| crystal | space group | theory | remark | excess enthalpy over a mechanical mixture of I-42m MgNa2SiSe4 and I-42m ZnNa2SiSe4 [meV atom⁻¹] |
|---|---|---|---|---|
| MgZnNa4Si2Se8 | Amm2 | vdW-DF-cx | doubtful: it includes the strain energy of another functional's geometry | 1.957 |